Computed values

| crystal | symmetry | system | functional | remark | result |
|---|---|---|---|---|---|
| BCl$_{2}$(ads) → BCl(ads) + Cl(ads) on the Ni(111) surface | - | - | harmonic transition-state theory on optB88-vdW//rev-vdW-DF2 | the same calculation in rev-vdW-DF2 missed its lab check on barriers | log10 of the forward rate constant in s⁻¹ (200 °C) 11.1; log10 of the forward rate constant in s⁻¹ (300 °C) 11.3; log10 of the forward rate constant in s⁻¹ (400 °C) 11.5; log10 of the backward rate constant in s⁻¹ (300 °C, per site at unit coverages) 3.9 |
| α-cristobalite SiO$_{2}$(101) surface with 4.9 single silanols/nm² | - | etch step (*O)3SiCl + HF(g) → (*O)2SiClF + *OH (HF breaking the Si-O back bond), 1.63 nm² cell | transition-state theory on HSE06-D3(BJ)//r2SCAN+rVV10 with a ωB97M-V cluster correction | r2SCAN+rVV10 missed its lab check on barriers | log10 of the rate of crossing the barrier in s⁻¹ (from the gas at 1 Torr, per free site, 25 °C) -15.1; log10 of the rate of crossing the barrier in s⁻¹ (from the gas at 1 Torr, per free site, 250 °C) -7.6; log10 of the rate of crossing the barrier in s⁻¹ (from the gas at 1 Torr, per free site, 600 °C) -3.6; log10 of the rate constant of crossing the barrier in s⁻¹ (from the adsorbed state, 25 °C) -14.5; log10 of the rate constant of crossing the barrier in s⁻¹ (from the adsorbed state, 250 °C) -3.0; log10 of the rate constant of crossing the barrier in s⁻¹ (from the adsorbed state, 600 °C) 3.1 |
| a-InGaZnO$_{4}$ at a low density of 5.24 g/cm³ | - | In atom (neighbours O at 2.08, 2.09, 2.10, 2.16 and 2.34 Å; nearest metal Ga at 2.99 Å; 2.96 Å from the defect) at an O vacancy holding two H (charge +1; as two H on metals; the missing O was bonded to 2 Ga and 2 Zn; nearest metals Ga at 1.8 Å, Zn at 2.1 Å, Ga at 2.7 Å, Zn at 3.0 Å and Zn at 3.6 Å) | HSE06 on r2SCAN geometries | a learned potential made the glass; the structure isn't a minimum in HSE06; this form is never the stable one in HSE06 | net s spin on the atom (in its PAW sphere) -0.002 electrons; net p spin on the atom (in its PAW sphere) -0.002 electrons; net d spin on the atom (in its PAW sphere) 0.000 electrons |
| shorted metal-ferroelectric-metal structure of Pca2_1 Hf$_{0.5}$Zr$_{0.5}$O$_{2}$(111) with Ru(0001) as top and bottom electrodes | - | 6 cation planes thick, ordered alloy, hcp Ru strained to fit the film, abrupt single-domain model, polarization counted from cubic fluorite, with W in place of all the outermost cations and 1 O added for each outermost cation at its top interface, polarized away from the top interface | r2SCAN+rVV10 | not checked against measurements; the film became distorted at an interface | out-of-plane zero-field polarization of the structure in the film's middle (counted from cubic fluorite) 34.7 μC/cm²; electric displacement field in the film's middle 35.4 μC/cm²; out-of-plane strain in the film's middle (relative to the bulk at the same in-plane lattice) 0.1 %; mean out-of-plane polar cation-anion offset in the bulk 0.17 Å |
| RhSi | Pnma | free-standing [100] nanowire (d = 0.43 nm), 6 atoms per repeat, as Rh3Si3 | PBEsol on rescaled r2SCAN geometries | partly reconstructed from the ideal cut | density of states at the Fermi level 0.287 states/(eV atom) |
| AlCu$_{3}$ | Pmmn | $\mathrm{V_{Cu}}$, with the a axis shorter than b | RPBE + transition-state theory with r2SCAN vibrations | the same calculation in r2SCAN missed its lab check on diffusion in compounds | log10 of the defect's own diffusion coefficient in cm²/s at 300 °C (along c) -8.0 |
| Cl in place of one Si atom in the top plane of the Si-terminated IrSi(011) surface | - | axes b < a < c, Cl relaxes off the site | rev-vdW-DF2 | this method missed its lab check on pure metals; reference state: a whole plane shifted sideways, so it may depend on the slab's size | segregation energy (from the like site 4.5 Å deep, negative if this site is favored) -2.83 eV |
| ZrCl$_{4}$ adsorption on fluorinated monoclinic HfO$_{2}$(001), bridging F coverage 7.6 nm⁻² | - | coverage 0.95 per nm², intact | r2SCAN+rVV10 | one of several forms of this termination; the surface is metastable, as it has a lower form | shortest bond from adsorbate Cl to surface Hf 2.62 Å; shortest bond from adsorbate Zr to surface F 2.51 Å; shortest bond from adsorbate Zr to surface O 2.08 Å; largest change in Zr-Cl bond length on adsorption 0.210 Å |
| amorphous sp²-BN | - | one NH3 molecule, at one cell's bottleneck, in a ring of 9 B and 9 N atoms, centred 2.48 Å from the nearest atom of the undisturbed glass, closest contact H to N 1.96 Å | r2SCAN+rVV10 | not checked against measurements; the glass is a bond-switching model; for the intact gas, which may also react with the glass; the barrier is only a lower bound for its path; one of the path's saddles is unconfirmed, so the barrier may be too low; a lower path may be missing | barrier to permeation (highest point of the easiest path through the glass, relative to the free gas) 0.46 eV; zero-point correction to the barrier to permeation 0.11 eV |
| a fault with a vector of about [0.44 -0.38 0.5], which began as the Al-rich antiphase boundary on (2 1 0) with displacement vector 1/2[1 -1 1] in CsCl-type OsAl | - | - | RPBE | not checked against measurements; it slid to another displacement vector as it relaxed | antiphase boundary energy (at the chemical potential of elemental Al) -0.327 J/m² |
| gaseous BCl2(OH)⁻ | - | doublet, anion of: dichloro(hydroxy)borane | ωB97X-D3(BJ) | the ion is at best metastable | Hirshfeld charge on the B atom -0.12 e; least positive Hirshfeld charge on one Cl atom -0.34 e; most positive Hirshfeld charge on one Cl atom -0.30 e; Hirshfeld charge on the hydroxo ligand -0.23 e; Hirshfeld spin population on the B atom 0.67; lowest Hirshfeld spin population on one Cl atom 0.11 |
| magnesium at the coincidence-lattice interface of copper (111) with the nitrogen-terminated (111) face of TiN | - | one solute atom per 0.66 nm², matched at 4:3 surface cells, rotated by 30°, TiN strained by -2.4% and -2.4% | GGA-PBEsol | the same calculation in r2SCAN missed its lab check; an idealized interface, with no sites tried inside the TiN; the two sides sheared, so it depends on the coverage | Rice-Wang change in the work of separation per solute atom (negative if embrittling) (solute on the TiN fracture surface) -1.83 eV |
| HfZrO4 | Pc | Al on Hf's site next to interstitial H, an ordered alloy, in its lowest form at each charge | DD-r2SCAN | not checked against measurements | transition level above valence band (0/-2) 4.79 eV; pressure coefficient of the transition level's height above the valence band (0/-2) 8 meV/GPa; pressure coefficient of the transition level's depth below the conduction band (0/-2) 6 meV/GPa |
| amorphous Ga$_{2}$O$_{3}$ | - | O vacancy holding one H (charge 0; as H on metal; the missing O was bonded to 3 Ga; nearest metals Ga at 1.4 Å, Ga at 1.8 Å, Ga at 2.6 Å, Ga at 3.4 Å and Ga at 3.5 Å) | r²SCAN | not checked against measurements; a learned potential made the glass; this form is never the stable one in HSE06 | standard deviation of the whole ESR pattern from In, Ga and H hyperfine splittings 87.4 mT; standard deviation of the whole ESR pattern from In, Ga and H hyperfine splittings (without the nucleus that adds most) 14.1 mT; participation ratio of the spin (as a share of a cell of about 180 atoms) 0.033 |
| the reaction SiCl2* → SiCl* + Cl* on Si-terminated CoSi2(111) | - | - | RPBE//rev-vdW-DF2 | - | activation barrier from the adsorbed reactant 0.77 eV; energy of the transition state relative to the gas-phase reactant -0.83 eV |
| rocksalt MgO | - | $\mathrm{Sb_{Mg}}$, charge +1, no free-carrier scattering, 1e20 defects/cm³ | r2SCAN + T-matrix and Boltzmann transport | this method missed its lab check on dopants that give free carriers | lattice thermal conductivity at 300 K (with only the defect's mass change) 43.5 W/(m K) |